formula, case, functional, remark, result
otherwise clean AlAs(110), "reaction H2(g) + Cl* → H* + HCl(g) (exchange with a surface group; the molecule's H atom bonds to the surface group's Cl atom, and the rest of the molecule stays on the surface) at a surface Al atom, a neighbouring As bears H, 1.36 nm² cell", r2SCAN+rVV10, the saddle covers only part of the step, H-Cl distance at the transition state (a bond that the reaction forms) 3.07 Å; H-H distance at the transition state (a bond that the reaction breaks) 0.75 Å; Al-Cl distance at the transition state (a bond that the reaction breaks) 2.64 Å; lower bound on the transition state's imaginary frequency 75 cm-1
otherwise clean InN(11-20) surface, "reaction H2(g) + Cl* → H* + HCl(g) (exchange with a surface group; the molecule's H atom bonds to the surface group's Cl atom, and the rest of the molecule stays on the surface) at a surface In atom, a neighbouring N bears H, 1.40 nm² cell", r2SCAN+rVV10, the saddle covers only part of the step, H-Cl distance at the transition state (a bond that the reaction forms) 2.84 Å; H-H distance at the transition state (a bond that the reaction breaks) 0.75 Å; In-Cl distance at the transition state (a bond that the reaction breaks) 3.31 Å; lower bound on the transition state's imaginary frequency 77 cm-1